Computed values

Task: estimate the ωB97M-V//r²SCAN+rVV10 result for the reaction O-SiMe3* + Zr(NMe2)4 → O-Zr(NMe2)3* + SiMe3(NMe2) (inhibitor's displacement; following O-H* + SiMe3(NMe2) → O-SiMe3* + HNMe2; the grafted Si is bonded to one O of the surface) on hydroxylated α-cristobalite SiO2(101) with 4.9 single silanols per nm² (1.63 nm² cell) (remark: not checked against measurements; a barrierless path may exist; includes a rearrangement after desorption; the saddle may be that of another motion).
Answer: overall barrier (largest rise from any state to a later one, desorption included) 1.76 eV

Task: estimate the HSE result for a Si–vacancy defect pair (Si_Ga–V_As) in ZB gallium arsenide (charge +1, spin 1/2, about Cs symmetry, nucleus: Ga with 3 As at 2.49 to 2.59 Å, 3.73 Å from the atom with the most spin, mean of 2 alike) (remark: this charge is never the stable one; the isotropic part lacks core polarization).
Answer: isotropic ⁶⁹Ga hyperfine coupling a 267 MHz and axial ⁶⁹Ga hyperfine coupling b (A∥ = a + 2b) 9.25 MHz

Task: estimate the r²SCAN ΔSCF on r²SCAN+rVV10 geometries result for a C atom (in C4H10AlO; bonded to 3 H and Al) of reacted AlMe2(OiPr) (split into C4H10AlO (on Ga and N) and CH3 (on Ga)) on clean GaN(10-10) (coverage 1.01 per nm²) (remark: not checked against measurements; other products may be lower).
Answer: core-level C 1s binding-energy shift (relative to C bonded to 3 H and Al in gaseous AlMe2(OiPr)) -0.81 eV, initial-state part of the C 1s shift (relative to C bonded to 3 H and Al in gaseous AlMe2(OiPr)) 0.50 eV and final-state (screening) part of the C 1s shift (relative to C bonded to 3 H and Al in gaseous AlMe2(OiPr)) -1.31 eV

Q: What does optB88-vdW//rev-vdW-DF2 give for the reaction Al(CH3)2Cl* → Al(CH3)2* + Cl* on Al-terminated γ-TiAl(110) precovered with 6.6 I per nm² (1.37 nm² cell) (remark: the same calculation in rev-vdW-DF2 missed its lab check on clean surfaces' barriers; the surface itself rearranges; the layer rearranges into a higher form than its reference, and a lower one may exist; may include a further rebuilding of the surface; any barrier to entering the layer is left out)?
A: The energy of the transition state relative to the gas-phase reactant is -0.29 eV.

Task: estimate the HSE06 on r²SCAN geometries result for a Zn atom (bonded to 4 O; 3.79 Å from the defect) at interstitial H (charge -1; as H on metal; nearest metals Zn at 1.8 Å, In at 2.0 Å, Zn at 2.8 Å, Zn at 3.0 Å and In at 3.0 Å) in amorphous indium-zinc oxide (1:2 In:Zn) (remark: such values missed their lab check; a learned potential made the glass; usually not the lowest form at this charge).
Answer: quadrupole coupling C_Q of ⁶⁷Zn -13.1 MHz

Q: What does r²SCAN give for Ag diffusion along the Ir(111)/O-terminated α-quartz SiO2(0001) coincidence interface (matched at 13:4 surface cells, rotated by 13.9°, SiO2 strained by -0.4% and -0.4%) (remark: this method missed its lab check; an idealized interface)?
A: The energy of the substitutional Ag above the most stable state of Ag there is 0.00 eV, the energy of the pair of substitutional Ag and a vacancy on Ir sites above the most stable state of Ag there is 0.07 eV and the energy of the Ag interstitial or interstitialcy above the most stable state of Ag there is 0.61 eV.

Q: What does r²SCAN give for an In atom (bonded to 6 O; 3.67 Å from the defect) at interstitial H (charge -1; as a hydroxyl; nearest metals Ga at 2.5 Å, Ga at 2.5 Å, Ga at 2.5 Å, Ga at 2.6 Å and In at 2.8 Å) in amorphous In-Ga oxide (In:Ga = 1:2) (remark: such values missed their lab check, which had only other elements; a learned potential made the glass; metals trap two of the electrons, and in HSE06 such forms are almost never as stable as charge +1; includes a lasting rearrangement of the glass)?
A: The quadrupole coupling C_Q of ¹¹⁵In is -164 MHz and the field-gradient asymmetry η is 0.60.

Q: What does r²SCAN+rVV10 give for initially bare ZrN(100), after replacing 4.8 N per nm² by 3 F each (0.84 nm² cell) (remark: a rebuilt layer, which a real surface needn't reach; its electronic state is in doubt)?
A: The mean Bader charge (added F bonded to 2 Zr) is -0.77 e and the mean F-Zr bond length (added F bonded to 2 Zr) is 2.137 Å.

Task: estimate the optB88-vdW//rev-vdW-DF2 result for Co(iPr-dad)2 adsorbed on Si-terminated CoSi2(111) precovered with 16.1 Si per nm² (1.49 nm² cell, iPr-dad: 1,4-diisopropyl-1,4-diazabutadiene) (remark: the same calculation in rev-vdW-DF2 missed its lab check on clean surfaces).
Answer: adsorption energy (negative if bound) -1.80 eV

Q: What does HSE06 ΔSCF on r²SCAN geometries give for an O atom (of a hydroxyl; neighbours Ga at 1.89 Å (which has 4 O), Ga at 1.92 Å (4 O); H at 0.982 Å; 0.98 Å from the defect) at interstitial H (charge +1; as a hydroxyl; nearest metals Ga at 2.4 Å, Ga at 2.5 Å, Ga at 2.6 Å, Zn at 2.9 Å and Zn at 3.1 Å) in amorphous gallium-zinc oxide (1:1 Ga:Zn) (remark: a learned potential made the glass; includes a lasting rearrangement of the glass; without the cell's charged background, about 0.2 eV higher per unit of positive charge)?
A: The core-level O 1s binding-energy shift (relative to its element's mean in the defect-free film) is 1.92 eV.

Q: What does rev-vdW-DF2 give for the reaction Rh(EtCp)(cod)* → Rh(cyclo[C(CHCH3)CHCHCHCH])(cod)* + H* on Rh(111) precovered with 5.7 NH per nm² (1.57 nm² cell, cod: 1,5-cyclooctadiene) (remark: this method missed its lab check on clean surfaces' barriers)?
A: The activation barrier from the adsorbed reactant is 1.20 eV.

Task: estimate the binary-encounter-Bethe (BEB) theory on Hartree-Fock orbitals with an ωB97M-V threshold result for gaseous BMe2I (name: iododimethylborane) (remark: this method missed its lab check).
Answer: peak total electron-impact ionization cross section 12.9 Å²

Task: estimate the r²SCAN result for an O atom (bonded to 1 In and 2 Ga; 2.86 Å from the defect) at an O vacancy holding one H (charge +1; as H on metal; the missing O was bonded to 3 In and 1 Ga; nearest metals Ga at 1.9 Å, In at 2.3 Å, In at 2.6 Å, In at 2.7 Å and Ga at 3.6 Å) in amorphous indium-gallium oxide (1:1 In:Ga) (remark: not checked against measurements; a learned potential made the glass; without the cell's charged background, about 0.2 eV higher per unit of positive charge; with the core hole its sign may differ).
Answer: initial-state O 1s binding-energy shift (relative to its element's mean in the defect-free film) 0.74 eV and initial-state O 1s binding-energy shift (relative to the same atom without the defect) 0.09 eV

Task: estimate the ωB97M-V/SMD//B3LYP-D4 with no outer waters result for [Hg(C5H7O2)(OH)] (solvent: water) (linear, singlet, ligand bound by 1 C; ligand, in any protonation state: acetylacetonate).
Answer: Wiberg bond order from Hg to the ligand's C 0.50 and Wiberg bond order from Hg to hydroxide 0.39

Q: What does harmonic transition-state theory on optB88-vdW//rev-vdW-DF2 give for bond cleavage in HCHO* to yield HCO* and H* on Ru(0001) with an acetylacetonate adlayer of 2.5 ligands nm⁻² (1.59 nm² cell, acac: acetylacetonate) (remark: the same calculation in rev-vdW-DF2 missed its lab check on clean surfaces' barriers)?
A: The log10 of the forward rate constant in s⁻¹ (200 °C) is 9.3, the log10 of the forward rate constant in s⁻¹ (300 °C) is 10.1 and the log10 of the forward rate constant in s⁻¹ (400 °C) is 10.6.

Task: estimate the RPBE//r²SCAN+rVV10 result for the reaction Zr* + F* + CH3OH(g) → Zr(OCH3)* + HF(g) at a top Zr atom (originally bonded to 6 F) on amorphous ZrF4 (a-ZrF4) (1.39 nm² cell) (remark: not checked against measurements; one site of one small amorphous model).
Answer: reaction energy of the ligand's uptake 0.15 eV

Q: What does r²SCAN ΔSCF on r²SCAN+rVV10 geometries give for a Xe atom (no bond to the surface) of reacted XeF2 (split into Xe (with no bond to the surface), F (on Ge and Si) and F (on Si)) on Si0.5Ge0.5(100)-(2×1), with one Cl on each dimer atom (coverage 0.82 per nm²) (remark: not checked against measurements; one random arrangement of the alloy; other products may be lower)?
A: The core-level Xe 3d5/2 binding-energy shift (relative to Xe bonded to 2 F in gaseous XeF2) is -4.24 eV, the initial-state part of the Xe 3d5/2 shift (relative to Xe bonded to 2 F in gaseous XeF2) is -3.23 eV and the final-state (screening) part of the Xe 3d5/2 shift (relative to Xe bonded to 2 F in gaseous XeF2) is -1.01 eV.

Task: estimate the B3LYP-D4/C-PCM result for the intermediate in the aqueous oxidation of the Si-H bond of Si(OSiH3)(SiH3)2-H (a cluster model of silicon's native oxide) by peracetic acid with HF (3 further explicit waters, etchant at 1 mol/L, its parts already together, multistep oxidation; at this point: adduct).
Answer: Si-H distance (bond to the leaving group) 1.558 Å

Task: estimate the r²SCAN molecular dynamics result for one impact of a neutral 50 eV Ar atom on molybdenum (110) with 0.5 monolayer of adsorbed oxygen in threefold hollow sites, forming a (2×1) superstructure (incident along the normal, aimed at a point 0.1 Å from the highest Mo atom, on a line that passes 1.77 Å from O 1.1 Å above the top and 1.78 Å from O 1.1 Å above the top, slab at 0 K, depths below the host's highest atom, negative above it) (remark: one trajectory, not a mean).
Answer: gain in potential energy (at 27.6 fs) 8.74 eV, gain in potential energy (at 35.9 fs) 10.04 eV, gain in potential energy (at 43.8 fs) 15.75 eV, gain in potential energy (at 51.6 fs) 14.25 eV, gain in potential energy (at 67.3 fs) 17.76 eV and gain in potential energy (at 75.1 fs) 20.02 eV

Task: estimate the HSE06 ΔSCF result for a Ga atom (bonded to 1 F at 1.92 Å and 3 As at 2.43 to 2.57 Å; bonded to the added F; 1.4 Å into the In0.5Ga0.5As from the interface) at an As dangling bond (backed by two Ga and one In) with added F (charge -2; 1.7 Å into the In0.5Ga0.5As from the interface) in a stack of Al2O3 on In0.5Ga0.5As(110) (remark: atoms' shifts narrowly missed their lab check; one small model of the interface; the alloy is an ordered stand-in; the passivant doesn't stay bonded at the defect; the defect has rebonded away from its first site).
Answer: core-level Ga 2p binding-energy shift (relative to the mean line inside the In0.5Ga0.5As without the defect) -0.42 eV

Task: estimate the HSE06 (relaxed in HSE06) result for interstitial oxygen in amorphous InGaZnO4 quenched at 270 K/ps (at a site where it rests at charge 0 as a peroxide ion, with O bonded to Zn at 2.01 Å, Zn at 2.05 Å, In at 2.34 Å, and O bonded to Zn at 2.06 Å, Ga at 2.14 Å) (remark: a learned potential made the glass; not checked against measurements, and a related check on crystals missed; one site in one model; a lower form of another sort isn't counted).
Answer: transition level below conduction band (-1/-2) 1.53 eV and transition level above valence band (-1/-2) 0.94 eV

Task: estimate the LAK on r²SCAN geometries result for an O atom (neighbours Ga at 1.90 Å (which has 4 O), In at 2.11 Å (5 O), In at 2.25 Å (5 O), In at 2.29 Å (4 O); 2.61 Å from the defect) at an O vacancy with one H 3.4 Å away (charge 0; as H on metal; the missing O was bonded to 2 In and 2 Ga; the metals nearest to the vacant site are In at 2.2 Å, In at 2.3 Å, Zn at 2.4 Å, In at 2.7 Å and Ga at 3.2 Å) in amorphous 2:3:1 indium-gallium-zinc oxide (remark: not checked against measurements; a learned potential made the glass; this form is never the stable one in HSE06).
Answer: isotropic ¹⁷O hyperfine coupling -167 MHz, principal ¹⁷O hyperfine value (smallest in size) -155 MHz, principal ¹⁷O hyperfine value (middle in size) -157 MHz and principal ¹⁷O hyperfine value (largest in size) -188 MHz

Q: What does r²SCAN+rVV10 on rescaled r²SCAN geometries give for Cl trapped at a vacancy of Ta in TaB2 (P6/mmm) (remark: not checked against measurements; the real crystal is probably full of vacancies, unlike this ideal one; the small cell strains the interstitial, raising its energy)?
A: The log10 of the vacancies per host atom needed to trap half of the Cl (100 °C) is -62.0, the log10 of the vacancies per host atom needed to trap half of the Cl (400 °C) is -34.9 and the log10 of the vacancies per host atom needed to trap half of the Cl (800 °C) is -22.4.

Task: estimate the binary-encounter-Bethe (BEB) theory on G0W0 levels//ωB97X-D3(BJ) result for gaseous TaS2 (name: tantalum disulfide) (remark: not checked against measurements).
Answer: peak total electron-impact ionization cross section 14.4 Å² and electron energy at the peak of the ionization cross section 56 eV

Q: What does RPBE//r²SCAN+rVV10 give for a neutral Al atom on Ge's site in H-covered Ge(001)-2×1 (1.28 nm² cell) (remark: r2SCAN+rVV10 missed its lab check)?
A: The segregation energy from the ninth atomic layer to the sixth atomic layer (negative if favourable) is 0.01 eV and the segregation energy from the ninth atomic layer to the top atomic layer, with that site's H gone to the gas as ½ H2 (negative if favourable) is 0.42 eV.

Task: estimate the ωB97M-V//ωB97X-D3(BJ) result for the gas-phase protolysis Ru(CH2CHCH2)2(cod) + HCl → Ru(CH2CHCH2)(cod)Cl + CH3CHCH2 (cod: 1,5-cyclooctadiene).
Answer: Eckart tunneling factor at the highest transition state (100 °C) 1.9, Eckart tunneling factor at the highest transition state (200 °C) 1.5, Eckart tunneling factor at the highest transition state (300 °C) 1.3 and Eckart tunneling factor at the highest transition state (400 °C) 1.2

Task: estimate the DD-r²SCAN result for an As–vacancy defect pair (As_C–V_C) in diamond (carbon) (net spin 2 μB at charge +1 and 1 μB at charge 0) (remark: such values missed their lab check).
Answer: relaxation energy (charge +1, from the geometry of charge 0) 0.09 eV, Huang Rhys factor (charge +1, from the geometry of charge 0) 0.85, effective phonon energy (charge +1, along the +1/0 configuration coordinate) 107 meV, relaxation energy (charge 0, from the geometry of charge +1) 0.09 eV, Huang Rhys factor (charge 0, from the geometry of charge +1) 0.82 and effective phonon energy (charge 0, along the +1/0 configuration coordinate) 110 meV

Task: estimate the r²SCAN ΔSCF on r²SCAN+rVV10 geometries result for a C atom (in C8H25HfN4; bonded to 3 H and N; one of 8 alike) of reacted Hf(NMe2)4 (turned into C8H25HfN4 (with H from the slab, on O and Ti)) on hydroxylated anatase TiO2 (001) facet with 4.7 singly coordinated OH groups per nm² (coverage 0.78 per nm²) (remark: not checked against measurements; the real surface's full reconstruction is left out; other products may be lower).
Answer: core-level C 1s binding-energy shift (relative to C bonded to 3 H and N in gaseous Hf(NMe2)4, a mean over 8 such atoms) -0.26 eV, initial-state part of the C 1s shift (relative to C bonded to 3 H and N in gaseous Hf(NMe2)4, a mean over 8 such atoms) 0.99 eV and final-state (screening) part of the C 1s shift (relative to C bonded to 3 H and N in gaseous Hf(NMe2)4, a mean over 8 such atoms) -1.25 eV

Q: What does r²SCAN give for an O atom (bonded to 4 Zn; 3.80 Å from the defect) at an O vacancy (charge +2; the missing O was bonded to 1 Ga and 3 Zn; nearest metals Zn at 2.0 Å, Zn at 2.1 Å, Zn at 2.1 Å, Ga at 2.5 Å and Zn at 3.2 Å) in amorphous 1:3:6 indium-gallium-zinc oxide (remark: such values missed their lab check; a learned potential made the glass; the sign means little, as η is near 1)?
A: The quadrupole coupling C_Q of ¹⁷O is -2.06 MHz and the field-gradient asymmetry η is 0.94.

Q: What does harmonic transition-state theory on optB88-vdW//rev-vdW-DF2 give for the reaction Hf(MeCp)2* → Hf(cyclo[C(CH2)CHCHCHCH])(MeCp)* + H* on Hf/N-terminated HfN(100) (remark: the same calculation in rev-vdW-DF2 missed its lab check on barriers; an adsorbate's ring lies on the surface, and has nearly left its metal; the barrier may be too low, as DFT didn't follow the whole path)?
A: The log10 of the backward rate constant in s⁻¹ (300 °C, per site at unit coverages) is -2.2.

Task: estimate the HSE result for wurtzite-type GaN with iron substituted on 4.17% of the cation sites (stress-free, one quasi-random Ga46Fe2N48 cell) (remark: not checked against measurements).
Answer: longitudinal sound speed along c at open circuit 8.13 km/s

Q: What does r²SCAN+rVV10 give for the etch step (*Ge)SiI3 + HF(g) → *GeH + SiI3F(g) (HF breaking the last Si-Ge back bond) on H/Ge(111) at a coverage of one H on every top-layer Ge atom (1.25 nm² cell) (remark: its k-points omit Γ, so the gap may be too wide)?
A: The lowest unoccupied level of the slab (after the step, with any gaseous product gone, relative to vacuum) is -3.20 eV.